Simulation summary

With PET-OMAD-S (machine-learned potential), we obtain for the SnGe3Te4(010) surface [Cm, #8] (6.3 Å film) a specific surface energy of 0.50 J m-2.